First-principles data

A Si vacancy with added 2 H (charge -1; spin moment 1 μB; 3.4 Å into the 4H-SiC from the interface at the Si face (0001) of 4H-SiC; nearest its centre are H at 0.8 Å, H at 0.8 Å and C at 1.9 Å) in a stack of SiO₂ on 4H-SiC(0001) and (000-1) was studied in PBEsol on HSE06 geometries (remark: atoms' shifts narrowly missed their lab check; one small model of the interface), where its average initial-state C 1s BE shift due to the defect for 2 atoms 1.9 Å from its center equals -0.79 eV, its defect-induced C 1s BE shift in the initial-state approximation (one atom, 2.3 Å from the defect center) equals -0.27 eV, its defect-induced C 1s BE shift in the initial-state approximation (one atom, 2.4 Å from the defect center) equals -1.67 eV, its mean initial-state Si 2p core-electron binding energy shift (ΔCEBE) induced by the defect on 2 atoms lying 2.9 Å from its centre, the lower in value of 2 classes at that radius equals -0.46 eV, its mean defect-induced chemical shift of the silicon 2p binding energy (initial state, 2 atoms, higher-valued of 2 environments at 2.9 Å from the defect centre) equals -0.42 eV and its defect-induced C 1s BE shift in the initial-state approximation (one atom, 3.0 Å from the defect center) equals -0.20 eV.